Computed values

fcc Pd, (311) slab, d_slab = 8.2 Å by vdW-DF-C09 => density of states within about 0.2 eV of the Fermi level 2.170 states/eV per atom